## In2MgGeN4 (I-42m)
r²SCAN+D3(BJ)-ATM results
hole mass (harmonic mean over directions): 0.344 m_e